DFT results

an O vacancy with added 2 H near the interface of amorphous SiO2 on amorphous InGaZnO4 (model 2), 3.2 Å into the amorphous InGaZnO4 from interface 1 by HISS (remark: one site in one model; a metastable level in HSE06; the passivant doesn't stay bonded at the defect; includes a wider rearrangement of the stack; an unsure charge correction; the same calculation in HSE06 missed its lab check) -> E(+3/+2) − EV, with EV of amorphous InGaZnO4 2.48 eV
interstitial O near the interface of amorphous Al2O3 on amorphous InGaZnO4, 3.9 Å into the amorphous InGaZnO4 from interface 1, bonded to 1 Ga + 2 O at charge +2, bonded to 1 Ga + 2 In at charge -2 by r2SCAN meta-GGA (remark: one site in one model; the glass itself may hold the carrier; its depth differs with its charge; the same calculation in HSE06 missed its lab check) -> E(+1/0) − EV, with EV of amorphous InGaZnO4 0.27 eV
Si on Hf's site near the interface of amorphous HfO2 on amorphous InGaZnO4, 2.5 Å into the amorphous HfO2 from interface 2, at a site bonded to 6 O by r2SCAN meta-GGA (remark: one site in one model; the glass itself may hold the carrier; includes a wider rearrangement of the stack; the same calculation in HSE06 missed its lab check) -> E(+2/0) − EV, with EV of amorphous InGaZnO4 0.48 eV